In<sub>2</sub>Ga<sub>3</sub>As<sub>2</sub>Sb<sub>3</sub> (100) (space group Imm2), 4.3 Å film by HISS (remark: doubtful: it includes the strain energy of another functional's geometry) => surface energy per unit area 0.5 J/m^2
Ti<sub>2</sub>VB<sub>2</sub> (space group P4/mbm), neutral Ti-on-vanadium antisite defect (Ti<sub>V</sub>), 30-atom cell, from the pure elements by DFT (PBEsol) => E<sub>f</sub> 0.3 eV